Calculated properties

tetragonal Al3 Ir1 Ni1 Pt1 (P4mm, #99) by M06-SX => calculated band gap 0.00 eV